* Cs2Cd2SSe2 (C2/m): PBEsol K_0 22 GPa
* RbK4CuSb2 (R-3m, no. 166): r2SCAN (remark: without LO-TO splitting) highest-frequency Γ mode without LO–TO splitting 243 1/cm